Within optB86b-vdW, a bilayer of α-In2Se3-type Al2Te3 (fourfold side down) in AbBcA BaAcB stacking (stacking listed bottom to top, anions in uppercase) (remark: not checked against measurements; rough, as the gap is nearly or fully closed) is found to have an electrostatic potential step Δφ across the slab (vacuum above minus below) of -2121.4 mV, a frequency of the shearing vibration between rigid layers of 11.9 cm^-1 and a layer-breathing mode (LBM) frequency for rigid layers of 21.3 cm^-1.
Within HSE06-D3(BJ) on r²SCAN+rVV10 geometries, a SnSSe (Se-Sn-S from the bottom) on ZrSe2 bilayer in AbC AbC stacking (registry given bottom first, anions in caps, strained to a shared lattice constant a) (remark: not checked against measurements) is found to have an electrostatic potential step Δφ across the slab (vacuum above minus below) of -310.8 mV.
Within HSE06-D3(BJ) on r²SCAN+rVV10 geometries, a bilayer of GaSe-type In2SeTe (Se-In-In-Te from the bottom) in AbbA BaaB stacking (stacking listed bottom to top, anions in uppercase) (remark: not checked against measurements) is found to have an electrostatic potential step Δφ across the slab (vacuum above minus below) of 498.0 mV.
a bilayer of GaSe-type GaInS2 (S-Ga-In-S from the bottom) on SnSe2 in AbC AbbA stacking (sites lettered from the bottom, anions in capitals, strained to a common lattice) was studied in optB86b-vdW (remark: not checked against measurements), where its electrostatic potential step Δφ across the slab (vacuum above minus below) equals -268.5 mV, its frequency of the shearing vibration between rigid layers equals 16.3 cm^-1 and its layer-breathing mode (LBM) frequency for rigid layers equals 26.7 cm^-1.
monolayer ZrSSe on monolayer ZrSe2, S-Zr-Se from the bottom, in the stacking halfway between AbC AbC and AbC BcA (registry given bottom first, anions in caps, strained to a shared lattice constant a) was studied in optB86b-vdW (remark: not checked against measurements), where its electrostatic potential step Δφ across the slab (vacuum above minus below) equals -59.5 mV.
a bilayer of GaSe-type GaInSe2 (Se-In-Ga-Se from the bottom) on SnSe2 in AbC AccA stacking (registry given bottom first, anions in caps, strained to a shared lattice constant a) was studied in optB86b-vdW (remark: not checked against measurements), where its electrostatic potential step Δφ across the slab (vacuum above minus below) equals 325.8 mV, its frequency of the shearing vibration between rigid layers equals 14.5 cm^-1 and its layer-breathing mode (LBM) frequency for rigid layers equals 25.8 cm^-1.
Within optB86b-vdW, a bilayer of GaSe-type Ga2SeTe (Se-Ga-Ga-Te from the bottom) midway between AbbA BccB and AbbA CaaC stacking (stacking listed bottom to top, anions in uppercase) (remark: not checked against measurements) is found to have an electrostatic potential step Δφ across the slab (vacuum above minus below) of 667.1 mV.